Simulation summary

Ba₂GaO₃F (I4mm) | r2SCAN+rVV10 | net magnetization: 0.0 μB/atom